| Formula | Functional | Remark | r_Ta–Cl (broken bond, product geometry) [Å] | Mayer bond index for the cleaved Ta-Cl bond in the product | Product Ta-Si bond length (bond formed by the reaction) [Å] | Mayer bond order (MBO) of the newly formed Ta–Si bond in the product | Product Si-Cl bond length (bond formed by the reaction) [Å] | Mayer bond order (MBO) of the newly formed Si–Cl bond in the product |
|---|---|---|---|---|---|---|---|---|
| insertion reaction TaCl₅ + SiHCl → Ta(SiHCl₂)Cl₄ in the gas phase | ωB97X-D3(BJ) | an atom bridges the metal and another atom in the product | 4.09 | 0.03 | 2.55 | 0.86 | 2.04 | 1.20 |